First-principles data

Compound; Symmetry; System; Theory; Remark; Result
Nb2TiGe2 (niobium titanium germanide); P4/mbm; -; DFT-r2SCAN; -; E_f -0.6 eV per atom
Ta-W compound Ta3W5; P4/mmm; (110) surface plane, 9.0 Å film; DFT-HSE06; -; calculated VBM–CBM gap 0.0 eV
W-Ta-Mo compound W5Ta3Mo; Imm2; -; DFT-r2SCAN; -; "DOS within ~0.4 eV of EF 0.474 states/eV per atom; mixing energy relative to W5Mo4 and W5Ta4 in the I4/mmm structure -40.87 meV per atom"
ordered Hf0.5Ti0.5Se2; Imma; (110) surface plane, 7.7 Å film; DFT-r2SCAN; -; surface formation energy 0.4 J/m^2
BaSrZnP2 (barium strontium zinc phosphide); Cmc2_1; -; PET-MAD-S 1.6 (machine-learned potential); without LO-TO splitting; top zone-centre optical mode 277 cm-1
Au3In4Sn2; P-3m1; neutral Sn interstitial, 36-atom cell; HSEsol; -; DOS within ~0.4 eV of EF 0.308 states/eV per atom
Al2WO6; P42/mnm; -; DFT-HSE06; -; "calculated largest Eg near the Fermi energy 3.027 eV; calculated gap between the highest occupied and lowest unoccupied levels 3.027 eV"
NbSeTe; R3m; -; MS-B86bl; doubtful: it includes the strain energy of another functional's geometry; E_f -0.6 eV per atom
VTaC2 (vanadium tantalum carbide); -; (100)-oriented slab, about 13 Å thick, with W for the outermost V; DFT-PBEsol; -; DOS within ~0.2 eV of EF 0.464 states/eV per atom
ordered Ge0.4Si0.6; C2/c; (001) surface plane, 12.4 Å film, hydrogen-capped; DFT-PBEsol; -; valence band maximum below the vacuum level 4.7 eV
Hf2CuGe2 (hafnium copper germanide); C2/m; (001) surface plane, 8.6 Å film; PET-MAD-S 1.6 (machine-learned potential); -; surface formation energy 1.8 J/m^2
SnGeSi2O8; P-4; neutral Ge-on-Si antisite, 24-atom cell; DFT-HSE06; -; "calculated largest Eg near the Fermi energy 5.522 eV; calculated gap between the highest occupied and lowest unoccupied levels 5.522 eV"